{"compound": "HfNi4As2", "space_group": "P4_2/mnm", "method": "r2SCAN", "reflectance (λ = 450 nm) [%]": 43, "reflectance (λ = 550 nm) [%]": 45, "reflectance (λ = 633 nm) [%]": 45, "reflectance (λ = 650 nm) [%]": 46}
{"compound": "Cu2AuSi", "space_group": "Pnma", "method": "r2SCAN", "reflectance (λ = 450 nm) [%]": 54, "reflectance (λ = 550 nm) [%]": 54, "reflectance (λ = 633 nm) [%]": 54, "reflectance (λ = 650 nm) [%]": 54}